Crystal & Space group & System & Theory & Ionization potential [eV] \\
\hline
Hf1 S4 Sn1 & - & (110) thin film, ~8 Å thick ({100} of the parent cubic lattice) & DFT-LDA & 6.37 \\
molybdenum sulfide selenide & P-3m1 & nanosheet, 4 ML & GGA-PBE & 5.33 \\
rhombohedral lanthanum aluminate & - & (11-20)-oriented surface, film thickness 8.0 Å & GGA-PBEsol & 6.23 \\
zirconium titanate & P21/m & (0 1 0)-oriented surface, film thickness 7.2 Å & DFT-LDA & 7.37 \\